First-principles data

The point defect Sb$_{Pd}$ in 1T-palladium ditelluride (1 in 9) was studied in GGA-PBEsol (remark: doubtful), where its substitution energy equals 1.29 eV.

LaHCl$_{2}$ (space group R3m) was studied in optB88-vdW, where its electron effective mass equals 3.32 electron masses.

The neutral point defect V$_{Ti}$ in Hf$_{2}$TiS$_{2}$Se$_{4}$ (space group P$\bar{3}$m1) (36-atom cell) was studied in r2SCAN+D3(BJ), where its density of states within about 0.4 eV of the Fermi level equals 0.286 states/eV per atom.

Within mTASK, GaAl$_{4}$As$_{2}$Sb$_{3}$ (space group Cm) is found to have an onset of strong absorption (10 per μm) of 3.074 eV, a reflectance at 589 nm of 25.66 %, a refractive index at 589 nm of 3.052, an extinction coefficient at 589 nm of 0.035, a refractive index at 193 nm of 1.739 and an extinction coefficient at 193 nm of 2.961.

Within HSE06+D3(BJ), a sheet of YInSe3 (space group P3m1) (3 layers) is found to have a calculated band gap of 0.00 eV.

The point defect Ca$_{Ba}$ in barium copper arsenide BaCuAs (space group P2$_{1}$3) (1 in 16) was studied in MACE-MPA-0 (machine-learned potential), where its substitution energy equals 0.24 eV.

Within BLYP, the (110) surface of Ba2LaRhO6 (space group Fm-3m) (12.0 Å film) is found to have a density of states within about 0.2 eV of the Fermi level of 0.392 states/eV per atom, a spin polarisation near the Fermi level of -83.40 % and a largest spin moment on one atom of 1.113 μB.

The point defect Cl$_{Te}$ (site 2 of 2) in Cd$_{2}$Hg$_{2}$SeTe$_{3}$ (space group Amm2) (1 in 12) was studied in HSE06 hybrid DFT, where its calculated widest gap near the Fermi level equals 0.518 eV and its calculated gap between filled and empty levels equals 0.000 eV.

The neutral point defect V$_{In}$ in LaInAl intermetallic (space group Pnma) (24-atom cell) was studied in r2SCAN+D3(BJ)+SOC, where its density of states within about 0.4 eV of the Fermi level equals 0.663 states/eV per atom.

LaPd5Ge2 (space group C2/m) was studied in r2SCAN meta-GGA, where its volume equals 17.7 Å³ per atom.

Within rev-vdW-DF2, W3S4TeSe (space group Imm2) is found to have a volume of 20.2 Å³ per atom.

ZrP (space group R3m) was studied in AM05, where its density of states within about 0.4 eV of the Fermi level equals 0.288 states/eV per atom.

Within HSE06 hybrid DFT, CrAsSe (space group P2$_{1}$3) is found to have a calculated widest gap near the Fermi level of 1.511 eV, a calculated gap between filled and empty levels of 1.511 eV and a largest spin moment on one atom of 3.179 μB.

Mg substituting for Ge in half-Heusler TiPtGe (space group F-43m) (1 in 8) was studied in HSE06 hybrid DFT (remark: doubtful: it includes the strain energy of another functional's geometry), where its substitution energy equals 2.06 eV.

The point defect Ni$_{Ir}$ in strontium iridium germanide Sr$_{2}$IrGe (space group R3m) (25% Ni) was studied in r2SCAN meta-GGA, where its density of states within about 0.4 eV of the Fermi level equals 0.785 states/eV per atom.

Within HISS, the (010) facet of hafnium vanadium oxide HfVO$_{4}$ (space group P2$_{1}$/c) (7.7 Å film) (remark: doubtful: it includes the strain energy of another functional's geometry) is found to have a surface energy of 1.18 J/m².

Within TPSS, the tantalum niobium vanadium oxide Ta$_{2}$NbVO$_{10}$ (space group P$\bar{4}$m2) is found to have a volume of 14.0 Å³ per atom.

gadolinium niobate (110) (space group C2/c) (9.6 Å film) was studied in HSEsol, where its largest spin moment on one atom equals 6.938 μB.

Within MACE-MPA-0 (machine-learned potential), the point defect Re$_{Sb}$ (5-fold site) in stibnite antimony(III) sulfide (1 in 16) (remark: doubtful: it includes the strain energy of another functional's geometry) is found to have a substitution energy of 1.57 eV.

The point defect Si$_{Al}$ (site 2 of 3) in Ga$_{5}$Al$_{3}$AsSb$_{7}$ (space group Pmm2) (1 in 6) was studied in DFT-LDA (remark: doubtful: it includes the strain energy of another functional's geometry), where its substitution energy equals 1.04 eV.

The point defect Lu$_{V}$ in hexagonal vanadium diboride (1 in 8) was studied in optB88-vdW+U, where its density of states within about 0.4 eV of the Fermi level equals 0.386 states/eV per atom.

Within GGA-PBEsol, the (11$\bar{2}$0) facet of titanium indium sulfide Ti$_{2}$InS (space group R3m) (6.7 Å film) is found to have a surface energy of 1.38 J/m².

BaCuSn$_{3}$ intermetallic (space group I4mm) was studied in MACE-MPA-0 (machine-learned potential), where its formation energy equals -0.40 eV per atom.

Within r2SCAN meta-GGA, Zn substituting for Si in Nb5Si2P (space group Fmmm) (1 in 8) is found to have a lattice constant a of 9.249 Å, a lattice constant b of 9.251 Å, a lattice constant c of 11.86 Å, a mean distance from the doped site to its 9 nearest neighbours of 2.608 Å and a change in volume per atom of 0.255 %.